r²SCAN+SOC run on BaPtIn3 (P4/nmm), (100) surface, 7.2 Å film finished: density of states within about 0.2 eV of the Fermi level = 0.666 states/eV per atom
LDA run on tantalum palladium nickel telluride (TaPdNiTe3) (P21/m, no. 11), 2D sheet, number of layers: 2 finished: density of states within about 0.2 eV of the Fermi level = 0.401 states/eV per atom
WC run on LaAgCu intermetallic (C2/m, no. 12), (110) surface, 7.7 Å thick layer finished: density of states within about 0.2 eV of the Fermi level = 0.798 states/eV per atom
r²SCAN+SOC run on metallic lithium, (0001)-oriented slab, t ≈ 15 Å, outermost Li atoms replaced with Mg finished: density of states within about 0.2 eV of the Fermi level = 0.487 states/eV per atom
optB88-vdW run on RhIrLa2B2N2 (P-4m2, no. 115), (001) surface, 7.5 Å thick layer finished: density of states within about 0.2 eV of the Fermi level = 0.304 states/eV per atom
r²SCAN run on BaPd2Au intermetallic (R-3m, no. 166), (11-20) surface, 6.9 Å thick layer finished: density of states within about 0.2 eV of the Fermi level = 0.370 states/eV per atom
MS-B86bl run on RhGa4 (P-421c), (101) surface, 7.9 Å film (remark: doubtful) finished: density of states within about 0.2 eV of the Fermi level = 0.244 states/eV per atom
GGA-PBEsol run on Sc2NiAl4Si2, (001) film, about 9 Å thick (on the ordered crystal's own axes), with Mg for the outermost Sc (remark: doubtful) finished: density of states within about 0.2 eV of the Fermi level = 0.271 states/eV per atom